{"formula": "NbIrGa5", "sg": "P4/mmm", "case": "at 5 GPa", "xc": "PET-OMat-S (machine-learned potential)", "V/N [Å3/atom]": 16.3}